PBE+D3(BJ) gives TiMoSSe3 [#156] a ΔHf of -0.91 eV/atom. revPBE gives TiW [#221] (remark: doubtful: it includes the strain energy of another functional's geometry) a ΔHf of 0.11 eV/atom. PBE gives Y3Sc2AlN6 [#156] a ΔHf of -1.59 eV/atom. r²SCAN predicts that OsNBr [#187] (remark: doubtful: it includes the strain energy of another functional's geometry) has a ΔHf of 1.01 eV/atom. PBE predicts that ZnAl [#8] has a ΔHf of 0.02 eV/atom. r²SCAN predicts that Zr3CN2 [#12] has a ΔHf of -1.73 eV/atom. WC gives InAlO3 [#155] (remark: doubtful: it includes the strain energy of another functional's geometry) a ΔHf of -2.27 eV/atom. PBE+D3(BJ) predicts that ordered In0.5Al0.5P0.5Sb0.5 [#156] has a ΔHf of -0.18 eV/atom.